First-principles data

Compound	Case	Functional	Remark	Result
Si2H6 adsorbed on Si/Ti-terminated C54-TiSi2(131) (axes a < b < c)	-	RPBE//rev-vdW-DF2	the same calculation in rev-vdW-DF2 missed its lab check	adsorption energy, with more negative values meaning stronger binding -0.67 eV; ΔE_form (ref. SiH₄(g) and H₂(g)) -0.55 eV
SiH₃Cl* on Si-terminated CoSi₂(111)	-	r2SCAN+rVV10//rev-vdW-DF2	the same calculation in rev-vdW-DF2 missed its lab check	adsorption energy, with more negative values meaning stronger binding -0.29 eV; energy of formation from SiH₄(g), HCl(g) and H₂(g) -1.08 eV
AlMe3 adsorbed on the bare (100) surface of NiO	molecular adsorption, coverage 0.73 nm⁻²	HSE06-D3//r2SCAN+rVV10	not checked against measurements; no Hubbard U; counts from the monomer, though the vapour can be largely dimers	Ead (negative values indicate attraction to the surface) -2.31 eV
SiMe3(NEt2) adsorbed on Ru(0001), with a full layer of H in fcc hollows	molecular adsorption, coverage 0.99 nm⁻²	r2SCAN+rVV10	not checked against measurements; at best metastable, as a reacted form is lower in r2SCAN+rVV10	Ead (negative values indicate attraction to the surface) -0.74 eV
EtOH adsorbed on bare monoclinic HfO2(001)	coverage 0.95 per nm², intact	ωB97M-V//r2SCAN+rVV10	the surface is metastable, as it has a lower form; at best metastable, as a reacted form is lower in r2SCAN+rVV10	Ead (negative values indicate attraction to the surface) -1.88 eV
MoF₆ on the fluorinated β-Ga₂O₃(010) surface carrying 2.9 terminal and 8.7 bridging F atoms per nm²	molecular adsorption, coverage 0.73 nm⁻²	rev-vdW-DF2//r2SCAN+rVV10	not checked against measurements; the surface is metastable, as it has a lower form	Ead (negative values indicate attraction to the surface) -0.55 eV
atomic F adsorbed on fluorinated monoclinic ZrO2(-111), with 18.0 F per nm²	θ = 0.75 nm⁻²	rev-vdW-DF2//r2SCAN+rVV10	not checked against measurements; the surface is metastable, as it has a lower form; a bond of the surface opens	Ead (negative values indicate attraction to the surface) -2.29 eV; energy of adsorption from half an isolated F₂ molecule -1.11 eV
MoF₆ on H-terminated 4H-SiC(0001), all top-layer Si dangling bonds capped by H	molecular adsorption, coverage 1.02 nm⁻²	HSE06-D3//r2SCAN+rVV10	not checked against measurements; the gap nearly closes, so it's sensitive to the cell and method	Ead (negative values indicate attraction to the surface) -0.31 eV
SiI3N(C(CH3)(NCH(CH3)2))(CH(CH3)2) adsorbed on Si-terminated NiSi2(111)	-	r2SCAN+rVV10//rev-vdW-DF2	the same calculation in rev-vdW-DF2 missed its lab check; a lower, chelated state may have been missed	adsorption energy, with more negative values meaning stronger binding -0.32 eV; ΔEf (references: CH₄(g), NH₃(g), SiH₄(g), HI(g), H₂(g)) 4.60 eV
H2 adsorbed on α-cristobalite SiO2(101) with 2.4 OSiMe3 and 2.4 OH per nm²	coverage 0.61 per nm², intact	ωB97M-V//r2SCAN+rVV10	not checked against measurements; one of several forms of this termination	Ead (negative values indicate attraction to the surface) -0.12 eV
adsorbed WOCl₂ on W(110)	-	RPBE//rev-vdW-DF2	the same calculation in rev-vdW-DF2 missed its lab check; may be bound too weakly, as this method favours another spin; some starts fell apart, so it may be short-lived	adsorption energy, with more negative values meaning stronger binding -3.77 eV; formation energy referenced to solid W and gas-phase HCl, H₂O and H₂ -2.69 eV
C₂H₆ adsorbed on silicon (100)-(2×1) terminated with one F per dimer atom	molecular adsorption, coverage 0.85 nm⁻²	rev-vdW-DF2//r2SCAN+rVV10	not checked against measurements	Ead (negative values indicate attraction to the surface) -0.14 eV
adsorption system of HF on hydroxylated Y₂O₃(111) (bixbyite), 3.1 bridging OH nm^-2	molecular adsorption, coverage 0.52 nm⁻²	rev-vdW-DF2//r2SCAN+rVV10	not checked against measurements; at best metastable, as a reacted form is lower in r2SCAN+rVV10; a bond of the surface opens	Ead (negative values indicate attraction to the surface) -0.52 eV
Si₂Cl₆ on bare C-type (bixbyite) In₂O₃(111)	molecular adsorption, coverage 0.56 nm⁻²	rev-vdW-DF2//r2SCAN+rVV10	not checked against measurements; at best metastable, as a reacted form is lower in r2SCAN+rVV10	Ead (negative values indicate attraction to the surface) -0.77 eV
F* on clean α-Al₂O₃(0001)	θ = 0.73 nm⁻²	r2SCAN+rVV10	not checked against measurements; the gap nearly closes, so it's sensitive to the cell and method	Ead (negative values indicate attraction to the surface) -3.41 eV; energy of adsorption from half an isolated F₂ molecule -2.55 eV
adsorbed H₂ on Co(0001)	-	optB88-vdW//rev-vdW-DF2	the same calculation in rev-vdW-DF2 missed its lab check	adsorption energy, with more negative values meaning stronger binding -0.22 eV
adsorbed MoCl₄ on Mo(321)	-	rev-vdW-DF2	this method missed its lab check; some starts fell apart, so it may be short-lived	adsorption energy, with more negative values meaning stronger binding -5.97 eV; formation energy E_f with respect to solid molybdenum and gaseous HCl and H₂ -6.43 eV
O₃ on chlorinated r-TiO₂(110) with terminal and bridging Cl densities of 2.6 and 2.6 nm⁻²	molecular adsorption, coverage 0.87 nm⁻²	rev-vdW-DF2//r2SCAN+rVV10	not checked against measurements; depends on the slab's thickness	Ead (negative values indicate attraction to the surface) -0.72 eV
N₂ adsorbed on Ir(111) already carrying 7.8 NH adsorbates per square nanometre	surface cell area 1.03 nm²	rev-vdW-DF2	this method missed its lab check on clean surfaces; the layer rearranges into a higher form than its reference, and a lower one may exist	adsorption energy, with more negative values meaning stronger binding -0.44 eV; ΔΔE_ads vs. clean surface (positive = weaker binding) 0.18 eV
adsorbed C₂H₂ on Rh(111) with preadsorbed N at 4.0 atoms/nm²	surface cell area 1.01 nm²	r2SCAN+rVV10//rev-vdW-DF2	the same calculation in rev-vdW-DF2 missed its lab check on clean surfaces; the slab's lower magnetic state isn't used	adsorption energy, with more negative values meaning stronger binding -2.85 eV; ΔΔE_ads vs. clean surface (positive = weaker binding) 0.30 eV
HF adsorbed on Al/Ni-terminated NiAl(110)	-	rev-vdW-DF2	this method missed its lab check	adsorption energy, with more negative values meaning stronger binding -0.23 eV
AlI3 adsorbed on Al-terminated Al3Ti(110)	-	rev-vdW-DF2	this method missed its lab check; some starts fell apart, so it may be short-lived	adsorption energy, with more negative values meaning stronger binding -2.43 eV; formation energy E_f with respect to solid aluminum and gaseous HI and H₂ -5.15 eV
MoOCl₂ bound to the (001) face of β-Mo₂N terminated by both molybdenum and nitrogen	-	optB88-vdW//rev-vdW-DF2	the same calculation in rev-vdW-DF2 missed its lab check; some starts fell apart, so it may be short-lived	adsorption energy, with more negative values meaning stronger binding -5.00 eV; formation energy referenced to solid Mo and gas-phase HCl, H₂O and H₂ -4.22 eV
adsorbed NH₂ on a bare α-MoO₃ (010) surface	molecular adsorption, coverage 0.77 nm⁻²	rev-vdW-DF2//r2SCAN+rVV10	not checked against measurements	Ead (negative values indicate attraction to the surface) -1.26 eV
RuO₄ on the rutile SnO₂ (110) surface, bare	molecular adsorption, coverage 0.78 nm⁻²	r2SCAN+rVV10	not checked against measurements; depends on the slab's thickness	Ead (negative values indicate attraction to the surface) -1.39 eV
HfCl₄ on the bare Cu₂O(111) surface	molecular adsorption, coverage 0.81 nm⁻²	RPBE-D3//r2SCAN+rVV10	not checked against measurements; partly dissociated, with a bond stretched by over 18%; the gap nearly closes, so it's sensitive to the cell and method; a bond of the surface opens	Ead (negative values indicate attraction to the surface) -3.38 eV
Ga(NMe2)3 adsorbed on bare amorphous InGaZnO4	molecular adsorption, coverage 0.86 nm⁻²	r2SCAN+rVV10	not checked against measurements; the gap nearly closes, so it's sensitive to the cell and method; one small patch, and a learned potential made the glass; counts from the monomer, though the vapour can be largely dimers; a bond of the surface opens	Ead (negative values indicate attraction to the surface) -4.19 eV
HNEt2 adsorbed on bare Cu(111)	molecular adsorption, coverage 1.14 nm⁻²	vdW-DF2	the same calculation in r2SCAN+rVV10 missed its lab check	Ead (negative values indicate attraction to the surface) -0.64 eV
C6H5NH2 adsorbed on bare Pd(111)	molecular adsorption, coverage 0.95 nm⁻²	r2SCAN+rVV10	this method missed its lab check	Ead (negative values indicate attraction to the surface) -2.65 eV
AlMe3 adsorbed on Si0.5Ge0.5(100), with OH on each dimer's Si and H on its Ge, on alternate sides of the row	molecular adsorption, coverage 0.82 nm⁻²	rev-vdW-DF2//r2SCAN+rVV10	not checked against measurements; one random arrangement of the alloy; counts from the monomer, though the vapour can be largely dimers; at best metastable, as a reacted form is lower in r2SCAN+rVV10	Ead (negative values indicate attraction to the surface) -1.24 eV
Al(N(CH₃)₂)Cl₂ adsorbed on Al-terminated Al₃Ta(110)	-	RPBE//rev-vdW-DF2	the same calculation in rev-vdW-DF2 missed its lab check	adsorption energy, with more negative values meaning stronger binding -1.52 eV; formation energy with Al(s), CH₄(g), NH₃(g), HCl(g) and H₂(g) as reference species -1.50 eV
Hf(NMe2)4 adsorbed on bare InP(110)	molecular adsorption, coverage 0.68 nm⁻²	HSE06-D3//r2SCAN+rVV10	the same calculation in r2SCAN+rVV10 missed its lab check	Ead (negative values indicate attraction to the surface) -2.30 eV